[AM05] CoGa2 in Fddd, (010) surface, 4.3 Å film (remark: doubtful: it includes the strain energy of another functional's geometry): γ_surf = 1.59 J/m2
[r2SCAN+rVV10] TiPtAu in P4/nmm, (110) surface, 9.5 Å film: γ_surf = 1.85 J/m2
[HSE12] MgSc4Ag in P4/mmm, (101) surface, 12.6 Å film (remark: doubtful: it includes the strain energy of another functional's geometry): γ_surf = 1.34 J/m2
[PET-OMat-S (machine-learned potential)] orthorhombic Ir₂Pt intermetallic in Cmcm, (0 1 0) facet, t_film = 11.6 Å: γ_surf = 2.20 J/m2